Simulation summary

calcium hafnium sulfide (P3m1) by r²SCAN → calculated Eg^dir 1.629 eV
InFe3O6 (R3), +1.5% biaxial strain in the (0001) plane by PET-OMat-S (machine-learned potential) → strain energy per atom 5.143 meV/atom, mean in-plane stress (negative in compression) 4.840 GPa
MoRuSe2Te2 (P2/m) by LDA (remark: doubtful: it includes the strain energy of another functional's geometry) → formation energy from the elements -0.25 eV per atom
Sr2CrO4 (Fmmm) by WC (remark: not the ground state; doubtful: it includes the strain energy of another functional's geometry) → formation energy from the elements -2.78 eV per atom